First-principles data

Crystal & Symmetry & System & Theory & Calculated smallest direct gap [eV] \\
\hline
Pb4CdS5 & I4/m & - & PBEsol & 0.821 \\
orthorhombic AgLaSSrTe$_{2}$(010) & Cmcm & 7.2 Å thick film & HISS & 2.192 \\
tetragonal ordered Cd$_{0.5}$Hg$_{0.5}$S(110) & I$\bar{4}$2d & 4.1 Å thick film & HISS & 2.882 \\
orthorhombic Pb$_{4}$Se$_{2}$SnTe$_{3}$(100) & Imm2 & 8.9 Å thick film & optB88-vdW & 0.882 \\